First-principles data

With r2SCAN, we obtain for B substituting for Ti in amorphous Ti<sub>35</sub>Al<sub>15</sub>N<sub>50</sub> (mean over sites) (remark: not checked against measurements; a learned potential made the glass; some hops differ from the host atom's; only 2 sites gave a value; sites were chosen for an easy hop of the host's atom) a binding energy to a neighbouring Ti vacancy (positive if they attract) of 0.42 eV.

Calculations on Ge substituting for Ti in amorphous Ti<sub>38</sub>B<sub>25</sub>N<sub>37</sub> (mean over sites) with PBEsol on r2SCAN geometries (remark: not checked against measurements; a learned potential made the glass; some hops don't start from their lowest state; sites were chosen for an easy hop of the host's atom) yield a binding energy to a neighbouring Ti vacancy (positive if they attract) of 0.20 eV.

Calculations on La substituting for Ti in amorphous TiB<sub>2</sub> (mean over sites) with RPBE on r2SCAN geometries (remark: not checked against measurements; a learned potential made the glass; some hops differ from the host atom's; sites were chosen for an easy hop of the host's atom) yield a binding energy to a neighbouring Ti vacancy (positive if they attract) of 0.85 eV and an activation energy of the vacancy hop relative to Ti's own (barrier difference less binding) of -1.84 eV.

With PBEsol on r2SCAN geometries, we obtain for Al substituting for Ti in amorphous Ti<sub>42</sub>C<sub>17</sub>N<sub>41</sub> (mean over sites) (remark: not checked against measurements; a learned potential made the glass; only 2 sites gave a value; sites were chosen for an easy hop of the host's atom) a binding energy to a neighbouring Ti vacancy (positive if they attract) of 0.17 eV and an activation energy of the vacancy hop relative to Ti's own (barrier difference less binding) of -0.54 eV.

With r2SCAN, we obtain for Au substituting for Ti in amorphous Ti<sub>42</sub>Si<sub>8</sub>N<sub>50</sub> (mean over sites) (remark: not checked against measurements; a learned potential made the glass; some hops don't start from their lowest state; only 1 site gave a value; sites were chosen for an easy hop of the host's atom) a binding energy to a neighbouring Ti vacancy (positive if they attract) of -0.54 eV.

With r2SCAN, we obtain for Y substituting for Ti in amorphous TiB<sub>2</sub> (mean over sites) (remark: not checked against measurements; a learned potential made the glass; sites were chosen for an easy hop of the host's atom) a binding energy to a neighbouring Ti vacancy (positive if they attract) of 0.62 eV and an activation energy of the vacancy hop relative to Ti's own (barrier difference less binding) of -1.31 eV.

Calculations on In on Ti's site in amorphous Ti47N33O20 (mean over sites) with PBEsol on r2SCAN geometries (remark: not checked against measurements; a learned potential made the glass; only 2 sites gave a value; sites were chosen for an easy hop of the host's atom) yield a binding energy to a neighbouring Ti vacancy (positive if they attract) of 0.25 eV, a barrier to hop into a neighbouring Ti vacancy of 0.30 eV and an activation energy of the vacancy hop relative to Ti's own (barrier difference less binding) of -1.04 eV.